Calculated properties

r2SCAN run on Pd14SnTe [P4/mmm, tetragonal] finished: 4d orbital population per Pd atom (occupied states) = 9.3, mean energy of the filled palladium 4d states measured from the Fermi level = -2.54 eV, 5s orbital population per Sn atom (occupied states) = 1.3, mean energy of the filled tin 5s states measured from the Fermi level = -8.30 eV, 5p orbital population per Sn atom (occupied states) = 2.4, mean energy of the filled tin 5p states measured from the Fermi level = -4.26 eV
r2SCAN+rVV10 run on CaLaPTe [R3m, rhombohedral] finished: energy above the convex hull = 57 meV/atom, cohesive energy of the solid = 4.94 eV/atom, density ρ = 4.71 g/cm3, formation energy with SOC = -1.813 eV/atom